At the PBEsol + Landauer transport level, O interstitial at the asymmetric Σ27 (1 -4 1)/(-11 -4 5) grain boundary in fcc Rh (35.4° misorientation) (ML-potential energy ranking 132 of 146 (1 = lowest energy), solute loading 1.09 atoms per nm²) (remark: the same calculation in r2SCAN missed its lab check on pure metals' clean boundaries) shows a specific resistance added to the clean boundary's of 0.043 fΩ m², a specific resistance of 0.499 fΩ m², a mean electron reflection probability (incident from the (1 -4 1) grain) of 54.0 %, a mean electron reflection probability (incident from the (-11 -4 5) grain) of 53.6 % and a Landauer conductance per area of 1.079 ×10¹⁵ S/m².